First-principles data

| formula | space group | system | method | N(E) within ~0.4 eV of EF [states/eV per atom] |
|---|---|---|---|---|
| RhNiCu2Al4 | Amm2, No. 38 | - | GGA-PBEsol | 0.317 |
| copper selenophosphate | P-43m, No. 215 | substitutional arsenic impurity at the selenium site, 1 in every 16 substituted | HSE | 0.221 |
| SrCu2O3 | Cmmm, No. 65 | substitutional silver impurity at the copper site, 1 in every 12 substituted | r2SCAN+SOC | 0.303 |
| TiNb3Mo4 | Pmmm, No. 47 | substitutional hafnium impurity at the niobium site (site 1 of 2), 8.33% Hf-doped | GGA-PBEsol | 0.976 |